Calculated properties

With DFT (r2SCAN), we obtain for Mg2Cu3Sb (space group R-3m, no. 166) a density of states N(E) averaged over approximately EF ± 0.2 eV of 0.255 states/eV per atom. With DFT (PBEsol), we obtain for Si4GeSn3 (space group Cm, no. 8) a density of states N(E) averaged over approximately EF ± 0.2 eV of 0.038 states/eV per atom, a GH of 38.71 GPa, a Hill-averaged Young's modulus of 96.81 GPa, a Voigt-Reuss-Hill Poisson ratio ν_VRH of 0.250, a HV (empirical estimate) of 5.846 GPa and a longitudinal wave velocity of the polycrystalline aggregate of 5.120 km s⁻¹. With r2SCAN+SOC, we obtain for LuYRu2Si2 (space group P4mm) a density of states N(E) averaged over approximately EF ± 0.2 eV of 0.543 states/eV per atom. With hybrid DFT (HSE06), we obtain for ZnLaSn (space group I4/mmm, no. 139) (remark: doubtful: the average over energy may be far from the value at the Fermi level itself, and can even change the other way) a density of states N(E) averaged over approximately EF ± 0.2 eV of 0.341 states/eV per atom.